Calculations on cadmium tin phosphide chalcopyrite (temperature: 300, mass of: P, mass: 74.9) with Boltzmann equation in r2SCAN+rVV10, with P's mass set to 74.9 yield a wave-like tunneling fraction of the lattice thermal conductivity at 300 K from the Boltzmann transport equation in r2SCAN with the mass of one element altered of 1.02 %, a Γ_4ph/Γ_total of heat-carrying phonons at 300 K (r2SCAN, BTE, mass of one element changed) of 14.0 %, a Λ_50 at 300 K (phonon BTE, r2SCAN, mass of one element changed) of 323.7 nm, a κ_ph,a (300 K, r2SCAN BTE, modified mass for one atomic species) of 12.36 W/m-K, a b-axis lattice thermal conductivity at 300 K (BTE, r2SCAN) with the atomic mass of one element changed of 12.36 W/m-K and a c-axis lattice thermal conductivity at 300 K from the Boltzmann transport equation in r2SCAN with the atomic mass of one element altered of 12.60 W/m-K.
Calculations on orthorhombic Ga2Ba2O5 [Pbca] (temperature: 300, mass of: Ba, mass: 87.6) with Boltzmann equation in r2SCAN, with Ba's mass set to 87.6 yield a wave-like tunneling fraction of the lattice thermal conductivity at 300 K from the Boltzmann transport equation in r2SCAN with the mass of one element altered of 25.53 %, a Γ_4ph/Γ_total of heat-carrying phonons at 300 K (r2SCAN, BTE, mass of one element changed) of 10.2 %, a Λ_50 at 300 K (phonon BTE, r2SCAN, mass of one element changed) of 28.4 nm, a κ_ph,a (300 K, r2SCAN BTE, modified mass for one atomic species) of 2.18 W/m-K, a b-axis lattice thermal conductivity at 300 K (BTE, r2SCAN) with the atomic mass of one element changed of 1.55 W/m-K and a c-axis lattice thermal conductivity at 300 K from the Boltzmann transport equation in r2SCAN with the atomic mass of one element altered of 2.48 W/m-K.
With Boltzmann equation in r2SCAN, with Ta's mass set to 75, we obtain for orthorhombic TaMg2N3 [Cmc21] (temperature: 300, mass of: Ta, mass: 75.0) a wave-like tunneling fraction of the lattice thermal conductivity at 300 K from the Boltzmann transport equation in r2SCAN with the mass of one element altered of 0.54 %, a Γ_4ph/Γ_total of heat-carrying phonons at 300 K (r2SCAN, BTE, mass of one element changed) of 2.4 %, a Λ_50 at 300 K (phonon BTE, r2SCAN, mass of one element changed) of 115.1 nm, a κ_ph,a (300 K, r2SCAN BTE, modified mass for one atomic species) of 38.81 W/m-K, a b-axis lattice thermal conductivity at 300 K (BTE, r2SCAN) with the atomic mass of one element changed of 39.47 W/m-K and a c-axis lattice thermal conductivity at 300 K from the Boltzmann transport equation in r2SCAN with the atomic mass of one element altered of 48.97 W/m-K.
With Boltzmann equation in r2SCAN, with Br's mass set to 20, we obtain for monoclinic Sr3GeBr2 [C2/m] (temperature: 300, mass of: Br, mass: 20.0) a wave-like tunneling fraction of the lattice thermal conductivity at 300 K from the Boltzmann transport equation in r2SCAN with the mass of one element altered of 24.49 %, a Γ_4ph/Γ_total of heat-carrying phonons at 300 K (r2SCAN, BTE, mass of one element changed) of 15.9 %, a Λ_50 at 300 K (phonon BTE, r2SCAN, mass of one element changed) of 10.0 nm, a κ_ph,a (300 K, r2SCAN BTE, modified mass for one atomic species) of 0.76 W/m-K, a b-axis lattice thermal conductivity at 300 K (BTE, r2SCAN) with the atomic mass of one element changed of 0.62 W/m-K and a c-axis lattice thermal conductivity at 300 K from the Boltzmann transport equation in r2SCAN with the atomic mass of one element altered of 0.52 W/m-K.
Calculations on rhombohedral In10MgO16 [R3m] (temperature: 300, mass of: In, mass: 27.0) with Boltzmann equation in r2SCAN, with In's mass set to 27 yield a wave-like tunneling fraction of the lattice thermal conductivity at 300 K from the Boltzmann transport equation in r2SCAN with the mass of one element altered of 9.27 %, a Γ_4ph/Γ_total of heat-carrying phonons at 300 K (r2SCAN, BTE, mass of one element changed) of 5.2 %, a Λ_50 at 300 K (phonon BTE, r2SCAN, mass of one element changed) of 53.7 nm, a κ_ph,a (300 K, r2SCAN BTE, modified mass for one atomic species) of 10.79 W/m-K, a b-axis lattice thermal conductivity at 300 K (BTE, r2SCAN) with the atomic mass of one element changed of 10.79 W/m-K and a c-axis lattice thermal conductivity at 300 K from the Boltzmann transport equation in r2SCAN with the atomic mass of one element altered of 8.17 W/m-K.
Calculations on cubic CsYSe2O6 [Pa-3] (temperature: 300, mass of: Cs, mass: 39.1) with Boltzmann equation in r2SCAN, with Cs's mass set to 39.1 yield a wave-like tunneling fraction of the lattice thermal conductivity at 300 K from the Boltzmann transport equation in r2SCAN with the mass of one element altered of 30.02 %, a Γ_4ph/Γ_total of heat-carrying phonons at 300 K (r2SCAN, BTE, mass of one element changed) of 16.6 %, a Λ_50 at 300 K (phonon BTE, r2SCAN, mass of one element changed) of 13.2 nm, a κ_ph,a (300 K, r2SCAN BTE, modified mass for one atomic species) of 1.01 W/m-K, a b-axis lattice thermal conductivity at 300 K (BTE, r2SCAN) with the atomic mass of one element changed of 1.01 W/m-K and a c-axis lattice thermal conductivity at 300 K from the Boltzmann transport equation in r2SCAN with the atomic mass of one element altered of 1.01 W/m-K.
With Boltzmann equation in r2SCAN, with Ag's mass set to 300, we obtain for AgMg2GaS4 [Pmn21] (temperature: 300, mass of: Ag, mass: 300.0) a wave-like tunneling fraction of the lattice thermal conductivity at 300 K from the Boltzmann transport equation in r2SCAN with the mass of one element altered of 6.69 %, a Γ_4ph/Γ_total of heat-carrying phonons at 300 K (r2SCAN, BTE, mass of one element changed) of 21.2 %, a Λ_50 at 300 K (phonon BTE, r2SCAN, mass of one element changed) of 25.5 nm, a κ_ph,a (300 K, r2SCAN BTE, modified mass for one atomic species) of 2.60 W/m-K, a b-axis lattice thermal conductivity at 300 K (BTE, r2SCAN) with the atomic mass of one element changed of 2.18 W/m-K and a c-axis lattice thermal conductivity at 300 K from the Boltzmann transport equation in r2SCAN with the atomic mass of one element altered of 2.53 W/m-K.